DFT results

1. monoclinic AlNbO4 (C2/m), Hf substituting for Al, 1 in 6: r2SCAN+rVV10 total magnetization of the cell 1 μB, maximum local spin moment 0.316 μB
2. fergusonite LuNbO4 (C2/c), In substituting for Nb, 1 in 4: GGA-PBEsol total magnetization of the cell 2 μB, maximum local spin moment 0.428 μB
3. MoO₁₀TiV₂ (P4, no. 75), neutral O vacancy (Vac_O) (next to 1 Mo and 1 V), cell size N_atoms = 28: TM total magnetization of the cell 2 μB
4. C₄HfSiTi₂ (P3m1, no. 156), In substitutional on Ti (InTi) (site 1 of 2), substituted fraction x = 1/8: vdW-DF-cx (remark: doubtful: the moment doesn't fit the electron count, so bands are partly filled on this k-mesh) total magnetization of the cell 0.629 μB, maximum local spin moment 0.092 μB